First-principles data

With optB88-vdW, we obtain for the ordered In0.75Ga0.25As0.5Sb0.5(010) surface (Cm, No. 8) (t_film = 6.6 Å) (remark: doubtful: it includes the strain energy of another functional's geometry) a surface energy of 0.56 J/m2.